Computed values

At the r2SCAN with spin–orbit coupling level, monoclinic NbTe2 (space group C2/m) (r2SCAN structure, axes b < c < a) (remark: without dispersion, so weakly bound layers or chains may lie too far apart) shows a resistivity × mean free path (constant MFP, based on direction-averaged conductivity) of 46.7 ×10⁻¹⁶ Ω m². At the r2SCAN with spin–orbit coupling level, C15 CsBi2 (r2SCAN structure) (remark: without dispersion, so weakly bound layers or chains may lie too far apart) shows a ρ₀λ figure of merit in the constant-mean-free-path approximation of 22.5 ×10⁻¹⁶ Ω m². At the PBEsol level, K2Mg5Sn3 (space group I4/mmm) (r2SCAN structure) shows a product of bulk resistivity and electron mean free path for current along a, with constant mean free path of 31.9 ×10⁻¹⁶ Ω m², a resistivity–mean free path product for transport along c, constant-λ approximation of 730 ×10⁻¹⁶ Ω m² and a resistivity × mean free path (constant MFP, based on direction-averaged conductivity) of 46.9 ×10⁻¹⁶ Ω m². At the RPBE level, B20 PtAl (space group P213) (remark: not checked against measurements) shows a ρ₀λ figure of merit in the constant-mean-free-path approximation of 33.0 ×10⁻¹⁶ Ω m². According to r2SCAN with spin–orbit coupling, Re2C (space group P63/mmc) (r2SCAN structure) has a product of bulk resistivity and electron mean free path for current along a, with constant mean free path of 16.1 ×10⁻¹⁶ Ω m², a resistivity–mean free path product for transport along c, constant-λ approximation of 6.90 ×10⁻¹⁶ Ω m² and a resistivity × mean free path (constant MFP, based on direction-averaged conductivity) of 11.1 ×10⁻¹⁶ Ω m². According to r2SCAN, Au3In (space group Pmmn) (r2SCAN structure, axes a < c < b) has a product of bulk resistivity and electron mean free path for current along a, with constant mean free path of 8.38 ×10⁻¹⁶ Ω m², a ρ₀λ product along b (constant mean free path approximation) of 9.36 ×10⁻¹⁶ Ω m², a resistivity–mean free path product for transport along c, constant-λ approximation of 10.8 ×10⁻¹⁶ Ω m² and a resistivity × mean free path (constant MFP, based on direction-averaged conductivity) of 9.41 ×10⁻¹⁶ Ω m². According to LAK, Li2PtGa (space group F-43m) (r2SCAN structure) has a ρ₀λ figure of merit in the constant-mean-free-path approximation of 8.59 ×10⁻¹⁶ Ω m². At the r2SCAN level, BaPb3 (space group R-3m) (r2SCAN structure) shows a product of bulk resistivity and electron mean free path for current along a, with constant mean free path of 34.1 ×10⁻¹⁶ Ω m², a resistivity–mean free path product for transport along c, constant-λ approximation of 12.4 ×10⁻¹⁶ Ω m² and a resistivity × mean free path (constant MFP, based on direction-averaged conductivity) of 21.6 ×10⁻¹⁶ Ω m². At the PBEsol level, Sc2Ni2In (space group P4/mbm) (r2SCAN structure) shows a product of bulk resistivity and electron mean free path for current along a, with constant mean free path of 22.1 ×10⁻¹⁶ Ω m², a resistivity–mean free path product for transport along c, constant-λ approximation of 11.2 ×10⁻¹⁶ Ω m² and a resistivity × mean free path (constant MFP, based on direction-averaged conductivity) of 16.7 ×10⁻¹⁶ Ω m². According to r2SCAN with spin–orbit coupling, Hg3Tl (space group Pm-3m) (r2SCAN structure) has a ρ₀λ figure of merit in the constant-mean-free-path approximation of 14.3 ×10⁻¹⁶ Ω m². At the LAK level, Pd2B (space group Pnnm) (r2SCAN structure, axes c < a < b) shows a product of bulk resistivity and electron mean free path for current along a, with constant mean free path of 13.1 ×10⁻¹⁶ Ω m², a ρ₀λ product along b (constant mean free path approximation) of 7.77 ×10⁻¹⁶ Ω m², a resistivity–mean free path product for transport along c, constant-λ approximation of 23.3 ×10⁻¹⁶ Ω m² and a resistivity × mean free path (constant MFP, based on direction-averaged conductivity) of 12.1 ×10⁻¹⁶ Ω m². According to PBEsol, YCI (space group C2/m) (r2SCAN structure, axes b < a < c) (remark: without dispersion, so weakly bound layers or chains may lie too far apart) has a resistivity × mean free path (constant MFP, based on direction-averaged conductivity) of 41.8 ×10⁻¹⁶ Ω m². At the LAK level, LiLuSn (space group P63mc) (r2SCAN structure) shows a product of bulk resistivity and electron mean free path for current along a, with constant mean free path of 47.1 ×10⁻¹⁶ Ω m², a resistivity–mean free path product for transport along c, constant-λ approximation of 57.5 ×10⁻¹⁶ Ω m² and a resistivity × mean free path (constant MFP, based on direction-averaged conductivity) of 50.2 ×10⁻¹⁶ Ω m². At the HSE06 level, Cd3In (space group Pm-3m) (remark: not checked against measurements; the lattice has imaginary phonons at 295 K in one or more functionals) shows a ρ₀λ figure of merit in the constant-mean-free-path approximation of 8.45 ×10⁻¹⁶ Ω m². At the HSE06 level, Cu5As2 (space group Ibam) (r2SCAN structure, axes c < a < b) shows a product of bulk resistivity and electron mean free path for current along a, with constant mean free path of 14.2 ×10⁻¹⁶ Ω m², a ρ₀λ product along b (constant mean free path approximation) of 16.2 ×10⁻¹⁶ Ω m², a resistivity–mean free path product for transport along c, constant-λ approximation of 14.6 ×10⁻¹⁶ Ω m² and a resistivity × mean free path (constant MFP, based on direction-averaged conductivity) of 15.0 ×10⁻¹⁶ Ω m². According to PBEsol, AlB2-type MgB2 (space group P6/mmm) (remark: not checked against measurements; the phonons aren't converged) has a product of bulk resistivity and electron mean free path for current along a, with constant mean free path of 8.35 ×10⁻¹⁶ Ω m², a resistivity–mean free path product for transport along c, constant-λ approximation of 10.4 ×10⁻¹⁶ Ω m² and a (ρ₀λ)_avg, average over transport directions, constant mean free path of 8.95 ×10⁻¹⁶ Ω m². According to RPBE, LiAg2Al (space group Fm-3m) (remark: not checked against measurements) has a ρ₀λ figure of merit in the constant-mean-free-path approximation of 9.10 ×10⁻¹⁶ Ω m². At the PBEsol level, Hf5Si3 (space group P63/mcm) (r2SCAN structure) shows a product of bulk resistivity and electron mean free path for current along a, with constant mean free path of 28.9 ×10⁻¹⁶ Ω m², a resistivity–mean free path product for transport along c, constant-λ approximation of 16.7 ×10⁻¹⁶ Ω m² and a resistivity × mean free path (constant MFP, based on direction-averaged conductivity) of 23.2 ×10⁻¹⁶ Ω m². According to TASK, tetragonal YC2 (space group I4/mmm) (remark: not checked against measurements) has a product of bulk resistivity and electron mean free path for current along a, with constant mean free path of 13.7 ×10⁻¹⁶ Ω m², a resistivity–mean free path product for transport along c, constant-λ approximation of 8.00 ×10⁻¹⁶ Ω m² and a (ρ₀λ)_avg, average over transport directions, constant mean free path of 11.1 ×10⁻¹⁶ Ω m². At the r2SCAN with spin–orbit coupling level, NiAs-type PtSb (space group P63/mmc) (r2SCAN structure) shows a product of bulk resistivity and electron mean free path for current along a, with constant mean free path of 11.3 ×10⁻¹⁶ Ω m², a resistivity–mean free path product for transport along c, constant-λ approximation of 12.6 ×10⁻¹⁶ Ω m² and a resistivity × mean free path (constant MFP, based on direction-averaged conductivity) of 11.7 ×10⁻¹⁶ Ω m². According to HSE06, Cr3Si-type Mo3Si (remark: not checked against measurements) has a ρ₀λ figure of merit in the constant-mean-free-path approximation of 9.63 ×10⁻¹⁶ Ω m². At the LAK level, CaCu5-type SrPt5 (r2SCAN structure) shows a product of bulk resistivity and electron mean free path for current along a, with constant mean free path of 15.6 ×10⁻¹⁶ Ω m², a resistivity–mean free path product for transport along c, constant-λ approximation of 9.46 ×10⁻¹⁶ Ω m² and a resistivity × mean free path (constant MFP, based on direction-averaged conductivity) of 12.8 ×10⁻¹⁶ Ω m². At the r2SCAN level, LaGaBi2 (space group P6/mmm) (r2SCAN structure) (remark: without dispersion, so weakly bound layers or chains may lie too far apart) shows a product of bulk resistivity and electron mean free path for current along a, with constant mean free path of 50.2 ×10⁻¹⁶ Ω m², a resistivity–mean free path product for transport along c, constant-λ approximation of 19.0 ×10⁻¹⁶ Ω m² and a resistivity × mean free path (constant MFP, based on direction-averaged conductivity) of 32.5 ×10⁻¹⁶ Ω m². According to r2SCAN with spin–orbit coupling, Rh6Sn5B2 (space group P-62m) (r2SCAN structure) has a product of bulk resistivity and electron mean free path for current along a, with constant mean free path of 25.3 ×10⁻¹⁶ Ω m², a resistivity–mean free path product for transport along c, constant-λ approximation of 22.3 ×10⁻¹⁶ Ω m² and a resistivity × mean free path (constant MFP, based on direction-averaged conductivity) of 24.2 ×10⁻¹⁶ Ω m². According to LAK, Nb2B3 (space group Cmcm) (r2SCAN structure, axes c < a < b) has a product of bulk resistivity and electron mean free path for current along a, with constant mean free path of 10.7 ×10⁻¹⁶ Ω m², a ρ₀λ product along b (constant mean free path approximation) of 14.7 ×10⁻¹⁶ Ω m², a resistivity–mean free path product for transport along c, constant-λ approximation of 8.66 ×10⁻¹⁶ Ω m² and a resistivity × mean free path (constant MFP, based on direction-averaged conductivity) of 10.8 ×10⁻¹⁶ Ω m². At the HSE06 level, ScRu3C (space group Pm-3m) (r2SCAN structure) shows a ρ₀λ figure of merit in the constant-mean-free-path approximation of 15.3 ×10⁻¹⁶ Ω m². According to PBEsol, Sr2Pd2Al (space group Fdd2) (r2SCAN structure, axes c < a < b) has a product of bulk resistivity and electron mean free path for current along a, with constant mean free path of 33.4 ×10⁻¹⁶ Ω m², a ρ₀λ product along b (constant mean free path approximation) of 21.2 ×10⁻¹⁶ Ω m², a resistivity–mean free path product for transport along c, constant-λ approximation of 39.7 ×10⁻¹⁶ Ω m² and a resistivity × mean free path (constant MFP, based on direction-averaged conductivity) of 29.3 ×10⁻¹⁶ Ω m². According to HSE06, Y2MgGe2 (space group P4/mbm) (r2SCAN structure) has a product of bulk resistivity and electron mean free path for current along a, with constant mean free path of 47.3 ×10⁻¹⁶ Ω m², a resistivity–mean free path product for transport along c, constant-λ approximation of 23.8 ×10⁻¹⁶ Ω m² and a resistivity × mean free path (constant MFP, based on direction-averaged conductivity) of 35.6 ×10⁻¹⁶ Ω m². At the r2SCAN level, HfB12 (space group Fm-3m) (r2SCAN structure) shows a ρ₀λ figure of merit in the constant-mean-free-path approximation of 13.0 ×10⁻¹⁶ Ω m². At the PBEsol level, SrPd3O4 (space group Pm-3n) (r2SCAN structure) (remark: it has a gap, or nearly one, in some functional, so may be no metal) shows a ρ₀λ figure of merit in the constant-mean-free-path approximation of 91.7 ×10⁻¹⁶ Ω m². According to LAK, Hg2AsF6 (space group C2/m) (r2SCAN structure, axes a < c < b) (remark: without dispersion, so weakly bound layers or chains may lie too far apart) has a resistivity × mean free path (constant MFP, based on direction-averaged conductivity) of 55.3 ×10⁻¹⁶ Ω m². At the r2SCAN level, Heusler Ni2NbSn (r2SCAN structure) (remark: the lattice has imaginary phonons at 295 K in one or more functionals) shows a ρ₀λ figure of merit in the constant-mean-free-path approximation of 11.9 ×10⁻¹⁶ Ω m².